{"compound": "(100) B2Ti2W surface", "space_group": "P4/mbm, no. 127", "system": "12.0 Å thick", "method": "TM", "remark": "doubtful: it includes the strain energy of another functional's geometry", "surface energy per unit area [J m⁻²]": 3.86}
{"compound": "(100) Co2Si2Y surface", "space_group": "I4/mmm, no. 139", "system": "11.5 Å thick", "method": "HSE", "remark": "doubtful: it includes the strain energy of another functional's geometry", "surface energy per unit area [J m⁻²]": 2.49}
{"compound": "(001) BaPdSr2 surface", "space_group": "Cmcm, no. 63", "system": "20.7 Å thick", "method": "HSE", "remark": "doubtful: it includes the strain energy of another functional's geometry", "surface energy per unit area [J m⁻²]": 0.33}
{"compound": "Ag7Al3", "space_group": "P-1", "system": "(100) surface, 7.8 Å film", "method": "r²SCAN", "remark": "doubtful: it includes the strain energy of another functional's geometry", "surface energy per unit area [J m⁻²]": 1.09}
{"compound": "(110) AlOTi3 surface", "space_group": "Cmcm, no. 63", "system": "11.6 Å thick", "method": "SevenNet-l3i5 (machine-learned potential)", "surface energy per unit area [J m⁻²]": 1.45}
{"compound": "(001) Nb2Ta5 surface", "space_group": "I4/mmm, no. 139", "system": "11.5 Å thick", "method": "SevenNet-l3i5 (machine-learned potential)", "surface energy per unit area [J m⁻²]": 2.09}
{"compound": "(101) tetragonal SiU3 surface", "system": "9.7 Å thick", "method": "r2SCAN+SOC", "remark": "doubtful: it includes the strain energy of another functional's geometry", "surface energy per unit area [J m⁻²]": 1.80}
{"compound": "(100) LaP2Rh2 surface", "space_group": "P4/nmm, no. 129", "system": "12.5 Å thick", "method": "HSE", "remark": "doubtful: it includes the strain energy of another functional's geometry", "surface energy per unit area [J m⁻²]": 1.02}
{"compound": "(110) N2Si surface", "space_group": "Pa-3, no. 205", "system": "9.4 Å thick", "method": "GGA-PBEsol", "surface energy per unit area [J m⁻²]": 4.63}
{"compound": "(010) CaPb2Te3 surface", "space_group": "Immm, no. 71", "system": "16.0 Å thick", "method": "r²SCAN", "surface energy per unit area [J m⁻²]": 0.26}
{"compound": "(100) Rh3Ru surface", "space_group": "I4/mmm, no. 139", "system": "5.7 Å thick", "method": "r2SCAN+rVV10", "remark": "doubtful: it includes the strain energy of another functional's geometry", "surface energy per unit area [J m⁻²]": 3.13}
{"compound": "PdZrAs2", "space_group": "P4/nmm", "system": "(100) surface, 9.7 Å film", "method": "HSE", "remark": "doubtful: it includes the strain energy of another functional's geometry", "surface energy per unit area [J m⁻²]": 1.32}
{"compound": "(11-20) Hg4Se2Te3Zn surface", "space_group": "R3m, no. 160", "system": "8.9 Å thick", "method": "GGA-PBEsol", "surface energy per unit area [J m⁻²]": 0.12}
{"compound": "(11-20) CrF6MgRb surface", "space_group": "P312, no. 149", "system": "10.5 Å thick", "method": "HSE", "surface energy per unit area [J m⁻²]": 0.63}
{"compound": "(110) α-SiZr surface", "space_group": "Pnma, no. 62", "system": "8.3 Å thick", "method": "SG4", "remark": "doubtful: it includes the strain energy of another functional's geometry", "surface energy per unit area [J m⁻²]": 2.15}
{"compound": "(100) CaNi2O5 surface", "space_group": "Pmmn, no. 59", "system": "7.2 Å thick", "method": "vdW-DF2", "remark": "doubtful: it includes the strain energy of another functional's geometry", "surface energy per unit area [J m⁻²]": 0.56}
{"compound": "(100) CrFe3Ir4 surface", "space_group": "I4/mmm, no. 139", "system": "9.3 Å thick", "method": "GGA-PBEsol", "remark": "doubtful", "surface energy per unit area [J m⁻²]": 3.22}
{"compound": "SrTeO4", "space_group": "C2/c", "system": "(001) surface, 6.2 Å film", "method": "r²SCAN", "remark": "doubtful: it includes the strain energy of another functional's geometry", "surface energy per unit area [J m⁻²]": 0.92}
{"compound": "(100) Al2BaS4 surface", "space_group": "P4/nbm, no. 125", "system": "15.3 Å thick", "method": "rev-vdW-DF2", "remark": "doubtful: it includes the strain energy of another functional's geometry", "surface energy per unit area [J m⁻²]": 0.38}
{"compound": "Ir8Pd", "space_group": "I4/mmm", "system": "(001) surface, 3.8 Å film", "method": "BEEF-vdW", "remark": "doubtful: it includes the strain energy of another functional's geometry", "surface energy per unit area [J m⁻²]": 2.69}
{"compound": "(110) BaF6Zr surface", "space_group": "Cmme, no. 67", "system": "15.8 Å thick", "method": "MACE-MPA-0+D3(BJ) (machine-learned potential)", "surface energy per unit area [J m⁻²]": 0.51}
{"compound": "(110) O4TiV surface", "space_group": "Pmma, no. 51", "system": "6.6 Å thick", "method": "WC", "remark": "doubtful: it includes the strain energy of another functional's geometry", "surface energy per unit area [J m⁻²]": 1.17}
{"compound": "(10-10) Ba7CaSr4 surface", "space_group": "P-3m1, no. 164", "system": "5.8 Å thick", "method": "BEEF-vdW", "remark": "doubtful: it includes the strain energy of another functional's geometry", "surface energy per unit area [J m⁻²]": 0.41}
{"compound": "(010) CdCu2SSe3Si surface", "space_group": "Cm, no. 8", "system": "11.9 Å thick", "method": "HSE", "surface energy per unit area [J m⁻²]": 0.47}
{"compound": "Zr2NbSi2", "space_group": "P4/mbm", "system": "(101) surface, 11.4 Å film", "method": "HSEsol", "remark": "doubtful: it includes the strain energy of another functional's geometry", "surface energy per unit area [J m⁻²]": 2.76}
{"compound": "(100) FeNb2 surface", "space_group": "I4/mcm, no. 140", "system": "6.0 Å thick", "method": "PET-OMat-S (machine-learned potential)", "surface energy per unit area [J m⁻²]": 2.35}
{"compound": "(101) MoNb4 surface", "space_group": "I4/m, no. 87", "system": "8.8 Å thick", "method": "MACE-MPA-0 (machine-learned potential)", "surface energy per unit area [J m⁻²]": 2.54}
{"compound": "(10-10) Li3PrSb2 surface", "space_group": "P-3m1, no. 164", "system": "7.9 Å thick", "method": "r²SCAN", "surface energy per unit area [J m⁻²]": 0.88}
{"compound": "(010) Mo5NbTi surface", "space_group": "Fmm2, no. 42", "system": "11.2 Å thick", "method": "optPBE-vdW", "remark": "doubtful: it includes the strain energy of another functional's geometry", "surface energy per unit area [J m⁻²]": 2.59}
{"compound": "(100) Ag2MgS4Si surface", "space_group": "I-42m, no. 121", "system": "5.5 Å thick", "method": "GGA-PBEsol", "surface energy per unit area [J m⁻²]": 0.36}
{"compound": "(11-20) AgAuMgSr surface", "space_group": "R3m, no. 160", "system": "14.0 Å thick", "method": "GGA-PBEsol", "surface energy per unit area [J m⁻²]": 0.81}
{"compound": "(100) CuGa3Gd surface", "space_group": "I4mm, no. 107", "system": "8.2 Å thick", "method": "HSE12", "remark": "doubtful: it includes the strain energy of another functional's geometry", "surface energy per unit area [J m⁻²]": 1.18}